Computed values

compound; space group; case; functional; substitution energy [eV]
CdZn2S3; R3, rhombohedral; substitutional nitrogen impurity at the sulfur site (N_S) (site 4 of 4), 1 of 12 replaced; PBE; 3.5
ZrSiC2; P3m1, trigonal; substitutional hafnium impurity at the zirconium site (Hf_Zr) (site 1 of 2), 1 of 8 replaced; PET-MAD-S 1.6 (machine-learned potential); -0.2